Calculated properties

HSE06 run on rutile tin dioxide, H-vacancy pair (H_i–V_Sn), charge -2, spin 1/2, about C1 symmetry, nucleus: Sn with 6 O at 1.95 to 2.09 Å, 4.74 Å from the atom with the most spin (remark: the isotropic part lacks core polarization) finished: smallest-magnitude principal value of the ¹¹⁹Sn hyperfine tensor = 10.4 MHz, intermediate-magnitude principal value of the ¹¹⁹Sn hyperfine tensor = 13.1 MHz, largest-magnitude principal value of the ¹¹⁹Sn hyperfine tensor = 13.2 MHz
transition-state theory on optB88-vdW//r2SCAN+rVV10 run on OH-terminated amorphous SiO2 (4.1 OH nm⁻²), reaction O-H* + HfCp2Cl2 → O-Hf(C5H5)Cl2* + CpH (HfCp2Cl2 = dichlorobis(cyclopentadienyl)hafnium) at a full inhibitor layer of (dimethylamino)trimethylsilane (bound by SiMe3(NMe2) + H* → SiC3H9* + C2H7N; 2.8 per nm²), 1.45 nm² cell, gas at 10 Pa (remark: not checked against measurements; a higher saddle may lie on the way; a spectator ligand has slipped on or left its metal; one patch of a glass that a learned potential made; the slab has a lower form; with estimated vibrations) finished: log10 of the rate constant from the adsorbed state in s⁻¹ at 250 °C = -25.2
PBE0-D3(BJ)//ωB97X-D3(BJ) run on electron-impact ion-pair formation from gas-phase TiCl2I giving TiClI⁺ and Cl⁻ (remark: not checked against measurements) finished: thermodynamic threshold (T = 0 K) = 8.81 eV
r2SCAN+rVV10 run on Ti(0001) with a terrace F coverage of 3.4 nm⁻², etch step *TiF3 + *F → TiF4(g) (the Ti is an adatom, and takes F from the terrace), 1.19 nm² cell (remark: r2SCAN+rVV10's magnetism here may be an artefact) finished: zero-point-energy contribution to the activation barrier = -0.02 eV, zero-point energy correction to the reaction energy, products separated = -0.02 eV